DFT results

When the band of the symmetric Si-Cl stretch of Cl bonded to Si (mixed with the motion of the slab's own bonds; skeletal bend at Si bonded to three Cl and O; one mode per cell) at the reacting site after the step O-H* + Si(nPr)Cl3 → O-SiCl3* + C3H8 on α-cristobalite SiO2(101) with 4.9 single silanols per nm² (1.6 nm² cell) is calculated with DFT (PBEsol) (remark: not checked against measurements; the product may have lower forms; less sure, as it couples to atoms that were held; rough, from few k-points), the IR intensity per cell summed over both in-plane directions is 0.8 km/mol. We ran r2SCAN+rVV10 on the band of the rock of SiH3 bonded to Si (mixed with the motion of the slab's own bonds; 4 modes per cell) at the reacting site after the step Si2H6(g) → SiH3* + SiH3* (at the two atoms of one dimer (bare Si and bare Si)) on otherwise H-covered Si(001)-2×1 (2.4 nm² cell) (remark: not checked against measurements; this method's intensities are noisy on Si and Ge, and weak ones by twofold or more; the product may have lower forms) and found that its surface-normal component of the infrared intensity per cell is 0.7 km/mol. We ran DFT (PBEsol) on the band of the rock of CH3 bonded to Si (2 modes per cell) at the reacting site after the step N-H* + SiMe2(NMe2)2 → N-SiMe(NMe2)2* + CH4 on NH₂/NH-terminated β-Si₃N₄(0001) (6.0 NH₂ nm⁻², 6.0 NH nm⁻²) (supercell cross-section 1.5 nm²) (remark: not checked against measurements; the product may have lower forms; rough, from few k-points) and found that its IR intensity per cell summed over both in-plane directions is 280 km/mol.